Computed values

| Compound | Symmetry | System | Method | Remark | Result |
|---|---|---|---|---|---|
| Na2CdCl4 | Cmmm | on the lattice of Na2MgCl4 | r²SCAN | - | nearest-neighbor distance averaged over all atoms 2.672 angstrom; average Cd-site bond length (6 nearest neighbors) 2.638 angstrom |
| monoclinic SrBa$_3$H$_6$Br$_2$ | Cm, monoclinic | - | r²SCAN | doubtful | electron effective mass m* 0.54 m_0 |